## γ2-Mn5Al8 (R3m), Ag substituting for Mn (next to 6 Al and 6 Mn), 1 in 10
HISS results
remark: doubtful
net spin moment of the cell: 31.3 μB

## AuCs4HCl2 (P2/m), substitutional O impurity at the Cl site (O(Cl)) (site 1 of 2), on 1 of 8 sublattice sites
LDA results
net spin moment of the cell: 1 μB
largest spin moment on one atom: 0.685 μB